Relaxed structures from a DFT study of CH3N(CH2)CH2 adsorbed on Al-terminated NiAl(100)

They can include metastable forms and reference structures, such as a clean host or a free molecule. Learned potentials proposed many of the starting structures, and made any amorphous part.

A slab (Al48C3H7NNi36), relaxed in rev-vdW-DF2 with the first 48 atoms held:
95
Lattice="10.3862 0 0 -3.9947 9.5872 0 0 0 25" pbc="T T F"
Al 1.997 0.4 6
Al 5.992 1.198 6
Al -0.399 1.997 6
Al 3.595 2.796 6
Al 7.59 3.595 6
Al 1.198 4.394 6
Al 5.193 5.193 6
Al -1.198 5.992 6
Al 2.796 6.791 6
Al 6.791 7.59 6
Al 0.399 8.389 6
Al 4.394 9.188 6
Ni 0 0 7.44
Ni 3.995 0.799 7.44
Ni 7.989 1.598 7.44
Ni 1.598 2.397 7.44
Ni 5.593 3.196 7.44
Ni -0.799 3.995 7.44
Ni 3.196 4.794 7.44
Ni 7.19 5.593 7.44
Ni 0.799 6.392 7.44
Ni 4.794 7.19 7.44
Ni -1.598 7.989 7.44
Ni 2.397 8.788 7.44
Al 1.997 0.4 8.881
Al 5.992 1.198 8.881
Al -0.399 1.997 8.881
Al 3.595 2.796 8.881
Al 7.59 3.595 8.881
Al 1.198 4.394 8.881
Al 5.193 5.193 8.881
Al -1.198 5.992 8.881
Al 2.796 6.791 8.881
Al 6.791 7.59 8.881
Al 0.399 8.389 8.881
Al 4.394 9.188 8.881
Ni 0 0 10.321
Ni 3.995 0.799 10.321
Ni 7.989 1.598 10.321
Ni 1.598 2.397 10.321
Ni 5.593 3.196 10.321
Ni -0.799 3.995 10.321
Ni 3.196 4.794 10.321
Ni 7.19 5.593 10.321
Ni 0.799 6.392 10.321
Ni 4.794 7.19 10.321
Ni -1.598 7.989 10.321
Ni 2.397 8.788 10.321
Al 2.016 0.39 11.745
Al 3.573 2.789 11.743
Al 6.02 1.204 11.767
Al -0.403 2.004 11.766
Al 7.59 3.616 11.794
Al 1.168 4.387 11.762
Al 5.196 5.218 11.765
Al -1.206 5.962 11.799
Al 2.802 6.804 11.77
Al 6.804 7.578 11.779
Al 0.404 8.379 11.779
Al 4.386 9.191 11.758
Ni 0.003 0.003 13.167
Ni 4.054 0.818 13.179
Ni 5.53 3.229 13.168
Ni 3.157 4.771 13.155
Ni 0.819 6.377 13.224
Ni 8.037 1.597 13.278
Ni 1.57 2.394 13.255
Ni -0.802 3.903 13.345
Ni 4.821 7.238 13.262
Ni -1.593 7.933 13.298
Ni 2.416 8.805 13.303
Ni 7.147 5.651 13.365
Al 2.077 0.4 14.494
Al 5.99 1.262 14.611
Al 3.577 2.795 14.603
Al 7.509 3.595 14.608
Al 1.219 4.399 14.621
Al 5.108 5.189 14.594
Al -1.166 5.94 14.633
Al 2.814 6.756 14.602
Al 0.415 8.393 14.618
Al 4.398 9.196 14.632
Al -0.343 1.915 14.729
Al 6.803 7.681 14.726
N 5.114 9.334 16.522
C 9.703 1.148 16.598
C 6.19 8.258 16.596
H 8.939 1.786 17.071
H 5.719 7.379 17.065
H 0.185 1.119 17.279
H -3.404 8.608 17.28
H 7.333 0.312 17.537
H 3.678 8.143 17.534
C 4.131 9.142 17.619
H 4.636 9.238 18.594

A slab (Al48C3H7NNi36), relaxed in rev-vdW-DF2 with the first 48 atoms held:
95
Lattice="10.3862 0 0 -3.9947 9.5872 0 0 0 25" pbc="T T F"
Al 1.997 0.4 6
Al 5.992 1.198 6
Al -0.399 1.997 6
Al 3.595 2.796 6
Al 7.59 3.595 6
Al 1.198 4.394 6
Al 5.193 5.193 6
Al -1.198 5.992 6
Al 2.796 6.791 6
Al 6.791 7.59 6
Al 0.399 8.389 6
Al 4.394 9.188 6
Ni 0 0 7.44
Ni 3.995 0.799 7.44
Ni 7.989 1.598 7.44
Ni 1.598 2.397 7.44
Ni 5.593 3.196 7.44
Ni -0.799 3.995 7.44
Ni 3.196 4.794 7.44
Ni 7.19 5.593 7.44
Ni 0.799 6.392 7.44
Ni 4.794 7.19 7.44
Ni -1.598 7.989 7.44
Ni 2.397 8.788 7.44
Al 1.997 0.4 8.881
Al 5.992 1.198 8.881
Al -0.399 1.997 8.881
Al 3.595 2.796 8.881
Al 7.59 3.595 8.881
Al 1.198 4.394 8.881
Al 5.193 5.193 8.881
Al -1.198 5.992 8.881
Al 2.796 6.791 8.881
Al 6.791 7.59 8.881
Al 0.399 8.389 8.881
Al 4.394 9.188 8.881
Ni 0 0 10.321
Ni 3.995 0.799 10.321
Ni 7.989 1.598 10.321
Ni 1.598 2.397 10.321
Ni 5.593 3.196 10.321
Ni -0.799 3.995 10.321
Ni 3.196 4.794 10.321
Ni 7.19 5.593 10.321
Ni 0.799 6.392 10.321
Ni 4.794 7.19 10.321
Ni -1.598 7.989 10.321
Ni 2.397 8.788 10.321
Al -0.373 1.99 11.715
Al 4.392 9.177 11.741
Al 2.007 0.421 11.789
Al 5.987 1.227 11.762
Al 3.624 2.827 11.815
Al 7.573 3.601 11.761
Al 1.237 4.391 11.768
Al 5.177 5.174 11.821
Al -1.219 6.013 11.759
Al 2.78 6.765 11.772
Al 6.778 7.548 11.777
Al 0.387 8.391 11.754
Ni -0.784 4.015 13.09
Ni 2.397 8.802 13.13
Ni 4.033 0.824 13.227
Ni 8.009 1.609 13.181
Ni 0.747 6.365 13.246
Ni 4.711 7.188 13.245
Ni 6.374 9.521 13.174
Ni 7.206 5.519 13.341
Ni -1.615 8.002 13.259
Ni 1.673 2.452 13.371
Ni 5.729 3.193 13.409
Ni 3.127 4.812 13.413
Al -0.378 1.921 14.415
Al 2.002 0.38 14.63
Al 6.059 1.144 14.64
Al 2.708 6.853 14.641
Al 6.728 7.595 14.609
Al 0.434 8.427 14.562
Al 4.362 9.197 14.607
Al 3.682 2.787 14.666
Al 7.821 3.553 14.72
Al 1.025 4.378 14.683
Al 5.189 5.225 14.656
Al -1.247 6.09 14.656
C -1.285 3.34 16.424
N -0.125 4.3 16.511
H -0.866 2.309 16.551
C -0.723 5.673 16.57
H 0.06 6.375 16.899
H -1.532 5.681 17.324
H 8.503 3.462 17.351
H 1.119 2.978 17.612
C 0.711 3.997 17.7
H 1.543 4.714 17.747
H 0.107 4.076 18.62
